Computed values

gas-phase ion-pair formation e⁻ + Ni(CO)3(NCMe) → Ni(CO)2(NCMe)⁻ + CO⁺ + e⁻, NCMe: acetonitrile by PBE0-D3(BJ)//ωB97X-D3(BJ) (remark: not checked against measurements) -> minimum energy thermochemically required for the reaction at 0 K 14.68 eV
the gas-phase dissociative electron attachment e⁻ + GaCl2(OiPr) → GaCl(OiPr)⁻ + Cl by PBE0-D3(BJ)//ωB97X-D3(BJ) (remark: not checked against measurements) -> minimum energy thermochemically required for the reaction at 0 K 1.53 eV
the gas-phase dissociative electron attachment e⁻ + ZnMe(NHMe) → ZnMe + NHMe⁻ by PBE0-D3(BJ)//ωB97X-D3(BJ) (remark: not checked against measurements) -> minimum energy thermochemically required for the reaction at 0 K 2.82 eV
gas-phase dissociative ionization e⁻ + AlMe2(StBu) → AlMe(StBu)⁺ + CH3 + 2 e⁻ by PBE0-D3(BJ)//ωB97X-D3(BJ) (remark: not checked against measurements) -> minimum energy thermochemically required for the reaction at 0 K 9.35 eV
gas-phase DEA channel La(CF3)2 + e⁻ → La(CF3)⁻ (rearranged) + CF3 by ωB97M-V//ωB97X-D3(BJ) (remark: not checked against measurements; far from the other functionals; the neutral has a lower form) -> minimum energy thermochemically required for the reaction at 0 K 1.06 eV
gas-phase dissociative ionization e⁻ + HfCl4(NHMe2) → HfCl3(NHMe2) + Cl⁺ + 2 e⁻ by ωB97M-V//ωB97X-D3(BJ) (remark: not checked against measurements) -> minimum energy thermochemically required for the reaction at 0 K 18.12 eV
reaction BiI2(g) + e⁻ → BiI⁺(g) + I⁻(g) + e⁻ by r2SCAN-D4//ωB97X-D3(BJ) (remark: not checked against measurements) -> minimum energy thermochemically required for the reaction at 0 K 6.61 eV
gas-phase dissociative ionization e⁻ + AlMe2(CF3) → AlMe(CF3) + CH3⁺ + 2 e⁻ by CCSD(T)//ωB97X-D3(BJ) (remark: not checked against measurements) -> minimum energy thermochemically required for the reaction at 0 K 13.39 eV
the gas-phase dissociative ionization e⁻ + W(CO)5(NCMe) → W(CO)4(NCMe)⁺ + CO + 2 e⁻, NCMe: acetonitrile by r2SCAN-D4//ωB97X-D3(BJ) (remark: not checked against measurements) -> minimum energy thermochemically required for the reaction at 0 K 9.30 eV
gas-phase dissociative ionization e⁻ + SiEt4 → SiEt3 + C2H5⁺ + 2 e⁻ by PBE0-D3(BJ)//ωB97X-D3(BJ) (remark: not checked against measurements) -> minimum energy thermochemically required for the reaction at 0 K 11.75 eV
reaction CF3CH2OCF2CHF2(g) + e⁻ → CHF2CF2O⁺(g, rearranged) + CF3CH2(g) + 2e⁻, parent molecule: 1,1,2,2-tetrafluoroethyl 2,2,2-trifluoroethyl ether by PBE0-D3(BJ)//ωB97X-D3(BJ) -> minimum energy thermochemically required for the reaction at 0 K 11.17 eV
gas-phase dissociative electron attachment e⁻ + Ru(iPrCp)2 → Ru(iPrCp)⁻ + iPrCp by PBE0-D3(BJ)//ωB97X-D3(BJ) (remark: not checked against measurements; a ground state's spin is unsure) -> minimum energy thermochemically required for the reaction at 0 K 5.37 eV